Formula, Space group, Functional, Shear modulus G [GPa], Tensile modulus [GPa]
cubic CaMn3Al4O12 (calcium manganese aluminum oxide), "Im-3, no. 204", r²SCAN+U, 128, 321
tetragonal KCo4Be2As2 (potassium cobalt beryllium arsenide), "P4/mmm, no. 123", r²SCAN, 42, 103
MoCrBH, P4/mbm, r²SCAN, 138, 333
hexagonal Zr2Re3Os intermetallic, "P6_3/mmc, no. 194", PBE, 71.7, 197